DFT results

With PET-OMAD-S (machine-learned potential), we obtain for tetragonal Ga$_{2}$AsN in P$\bar{4}$m2 a bulk elastic modulus of 104 GPa. Calculations on Cs3RbLi2In2Cl12 in R3m with SevenNet-0 (machine-learned potential) yield a bulk elastic modulus of 15 GPa. Calculations on monoclinic Hf$_{2}$Zr$_{4}$CN$_{5}$ in C2/m with PET-MAD-S 1.6 (machine-learned potential) yield a bulk elastic modulus of 211 GPa. Calculations on rhombohedral PbHgTe$_{2}$ in R3m with PET-OMat-S+D3(BJ) (machine-learned potential) yield a bulk elastic modulus of 20 GPa. With DFT (PBEsol), we obtain for tetragonal Na$_{2}$Se in I4/mmm a bulk elastic modulus of 25 GPa. Calculations on monoclinic Si$_{3}$GeC$_{2}$ in Pm with GFN1-xTB (tight binding) yield a bulk elastic modulus of 133 GPa. With PET-OMAD-S (machine-learned potential), we obtain for tetragonal Nb$_{2}$SiC in P4/mmm a bulk elastic modulus of 207 GPa. Calculations on orthorhombic MgCdZn$_{2}$O$_{4}$ in Amm2 with DFT (PBE) yield a bulk elastic modulus of 104 GPa. With rigid-ion Morse (force field), we obtain for CoNiTi2O6 in R3 (remark: not the ground state) a bulk elastic modulus of 165 GPa. Calculations on cubic Zr$_{4}$CN$_{3}$ in Pm$\bar{3}$m with DFT (PBE) yield a bulk elastic modulus of 245 GPa. Calculations on rhombohedral Bi$_{4}$TeSe$_{5}$ in R3m with PET-MAD-S 1.6+D3(BJ) (machine-learned potential) yield a bulk elastic modulus of 35 GPa. Calculations on rhombohedral Y$_{3}$AlO$_{6}$ in R3 with SevenNet-0 (machine-learned potential) yield a bulk elastic modulus of 141 GPa.